Al<sub>2</sub>Fe<sub>6</sub>Zr<sub>3</sub>Hf (Cm) | r²SCAN | density ρ: 7.50 g cm⁻³ | energy relative to competing phases: 35 meV/atom | atomization energy per atom: 5.17 eV/atom | N(E<sub>F</sub>): 0.68 per eV per atom
Hf<sub>2</sub>GdRb<sub>3</sub>O<sub>4</sub>N<sub>2</sub> (C2/m) | r²SCAN | density ρ: 7.32 g cm⁻³ | energy relative to competing phases: 77 meV/atom | atomization energy per atom: 5.62 eV/atom
Ti<sub>3</sub>Al<sub>2</sub>N<sub>4</sub> (P-3m1) | r²SCAN | density ρ: 4.65 g cm⁻³ | energy relative to competing phases: 188 meV/atom | atomization energy per atom: 6.00 eV/atom | N(E<sub>F</sub>): 0.37 per eV per atom
Pt<sub>2</sub>Si (P-62m) | r²SCAN | density ρ: 15.90 g cm⁻³ | atomization energy per atom: 5.99 eV/atom | N(E<sub>F</sub>): 0.182 per eV per atom; vs lab value: density = 16.271 g/cm³ (β, Fe2P type, X-ray density)
Ir<sub>2</sub>ZnS<sub>4</sub> (Fd-3m) | r²SCAN | density ρ: 7.69 g cm⁻³ | energy relative to competing phases: 3 meV/atom | atomization energy per atom: 4.57 eV/atom
CuGa5S8 (P-42m) | r2SCAN+rVV10 | density ρ: 3.92 g cm⁻³ | energy relative to competing phases: 5 meV/atom | atomization energy per atom: 3.92 eV/atom
Zn<sub>3</sub>MgAs<sub>3</sub> (Imm2) | r²SCAN | density ρ: 5.00 g cm⁻³ | energy relative to competing phases: 82 meV/atom | atomization energy per atom: 2.40 eV/atom | N(E<sub>F</sub>): 0.36 per eV per atom
NaCaAlTeO6 (P312) | r2SCAN+rVV10 | density ρ: 4.51 g cm⁻³ | energy relative to competing phases: 66 meV/atom | atomization energy per atom: 5.00 eV/atom